Calculations on La2Th [P-3m1] with r2SCAN+rVV10 yield a ΔEf of 0.02 eV per atom.
With DFT-r2SCAN, we obtain for alpha-silver orthovanadate a ΔEf of -1.27 eV per atom.
With r2SCAN+rVV10, we obtain for LiHgZnInS4 [I-4] a ΔEf of -0.85 eV per atom.
Calculations on CdIn2Zr2S8 [Imm2] with DFT-r2SCAN yield a ΔEf of -1.22 eV per atom.